Simulation summary

BaMgAgSn2 [No. 119] was studied in r²SCAN, where its states at Fermi level with spin-orbit coupling equals 0.25 per eV per atom. Within r2SCAN+rVV10, Cr2Te2BrCl [No. 25] is found to have a states at Fermi level with spin-orbit coupling of 0.20 per eV per atom.